First-principles data

MoTa3As4P4 (Cm), neutral Ta vacancy (V_Ta) (next to 5 As, 3 P and 3 Ta), 36-atom supercell, referenced to the pure elements by r2SCAN+SOC (remark: doubtful: it includes the strain energy of another functional's geometry) => defect formation enthalpy ΔH_f 4.7 eV
Ni2PdPt2Fe2 (C2/m) by rMS-RPBEl (remark: doubtful: it includes the strain energy of another functional's geometry) => formation enthalpy -0.2 eV/atom
W6V5Ta (Immm), (001) surface plane, 6.5 Å thick film by r2SCAN+SOC => calculated electronic band gap 0.0 eV
Zn2Ag6Au (C2/m), (001) surface plane, 9.5 Å thick film by DFT-PBEsol => surface energy γ 1.1 J m⁻²
NiYGe2 (Cmcm), (100) surface plane, 6.1 Å thick film by DFT-PBEsol => surface energy γ 1.5 J m⁻²
CoMn3V2Si2 (R3m), (11-20) surface plane, 9.9 Å thick film by DFT-PBEsol (remark: doubtful) => surface energy γ 3.0 J m⁻²
Ga4PtRu3 (R-3m), (10-10) surface plane, 6.1 Å thick film by DFT-r2SCAN => ⟨d_NN⟩ 2.532 Å, separation of the film's two opposite outermost atomic planes 4.949 Å, closest atom–atom distance 2.446 Å
PtNi3La2Si4 (P-4m2) by DFT-r2SCAN => lattice parameter along the a axis 4.091 Å, c-axis lattice parameter 9.877 Å, volumetric mass density 7.646 g/cm3, ⟨d_NN⟩ 2.546 Å, mean bond length at the Si site for 4-fold coordination 2.398 Å
Zn5SSe3Te (R3m), (11-20) surface plane, 4.0 Å thick film by DFT-r2SCAN => E_vac − E_VBM 6.0 eV
Hf2Sn2S5Se3 (P3m1), neutral S vacancy (site 5 of 5), 48-atom cell by DFT-PBEsol (remark: doubtful: the moment doesn't fit the electron count, so bands are partly filled on this k-mesh) => net spin magnetisation per cell 1.317 μ_B, largest single-site spin moment (m_max) 0.412 μ_B
NiSn2F6 (P-3) by r2SCAN+rVV10 => effective mass of electrons 2.38 mₑ
CuPN2 (I-42d), Mo substituting for P, 10% Mo by SOGGA11-X (remark: doubtful: differences from other cells or methods may come from unequal k-meshes, smearings or other settings) => largest single-site spin moment (m_max) 0.852 μ_B